Computed values

Compound  System  Method  Remark  Molecular layer thickness, taken as the vertical distance from the uncoated surface's top atom to the layer's top atom, H not counted [angstrom]
bare wurtzite ZnO(10-10)  ordered monolayer of C6H6O (R-OH → RO* + H*, R = phenyl, H* on a surface anion), 2.39 molecules per nm², 2 per cell  rev-vdW-DF2  this kind of calculation missed its lab check  3.3
bare β-Ga2O3(010)  ordered monolayer of the phosphonic acid C4H11O3P (R-PO(OH)2 → RPO3H* + H*, R = butyl, H* on a surface anion), 2.91 molecules per nm², 2 per cell  rev-vdW-DF2  this kind of calculation missed its lab check; protons moved, so the layer isn't quite the equation's product; includes a rearrangement of the surface  5.2
α-quartz SiO2(0001) with 9.7 geminal silanols per nm²  ordered monolayer of the silanetriol C6H3F5O3Si (O-H* + R-Si(OH)3 → O-Si(OH)2R* + H2O, R = pentafluorophenyl), 2.44 molecules per nm², 1 per cell  rev-vdW-DF2  this kind of calculation missed its lab check; the silanes aren't cross-linked  5.8
bare (111)-oriented gold surface  ordered monolayer of the alkyne C14H26 (R-C≡CH → RCC* + ½ H2, R = dodecyl), surface density 5.49 molecules per nm², 2 in each cell  rev-vdW-DF2  this kind of calculation missed its lab check; without the herringbone reconstruction  17.0
bare (111)-oriented aluminum surface  ordered monolayer of the phosphonic acid C6H7O3P (R-PO(OH)2 → RPO3* + H2, R = phenyl), surface density 4.15 molecules per nm², 2 in each cell  rev-vdW-DF2  this kind of calculation missed its lab check  6.9
clean RuO₂(110) surface  ordered monolayer of the thiol C8H18S (R-SH → RS* + H*, R = octyl, H* on a surface anion), surface density 5.1 molecules per nm², 2 in each cell  rev-vdW-DF2  this kind of calculation missed its lab check; r2SCAN+rVV10's magnetism here may be an artefact; a packing that reacted further is lower, so the layer may not last; without spin, though the layer may be magnetic  11.2
bare Ti(0001)  ordered monolayer of the phosphonic acid C10H6F17O3P (R-PO(OH)2 → RPO3H* + ½ H2, R = 1H,1H,2H,2H-perfluorodecyl), 2.25 molecules per nm², 1 per cell  rev-vdW-DF2  this kind of calculation missed its lab check; r2SCAN+rVV10's magnetism here may be an artefact; without spin, though the layer may be magnetic  10.8
bare Nb(110)  ordered monolayer of the phosphonic acid C4H11O3P (R-PO(OH)2 → RPO3H* + ½ H2, R = butyl), 5.21 molecules per nm², 2 per cell  rev-vdW-DF2  this kind of calculation missed its lab check  8.0
clean MgO(100) surface  ordered monolayer of the sulfonic acid C18H38O3S (R-SO3H → RSO3* + H*, R = octadecyl, H* on a surface anion), surface density 4.55 molecules per nm², 2 in each cell  rev-vdW-DF2  this kind of calculation missed its lab check  21.0
unpassivated tetragonal W₂N(001) slab with the β-Mo₂N structure  ordered monolayer of the thiol C8H18S (R-SH → RS* + ½ H2, R = octyl), surface density 5.46 molecules per nm², 1 in each cell  rev-vdW-DF2  this kind of calculation missed its lab check  11.3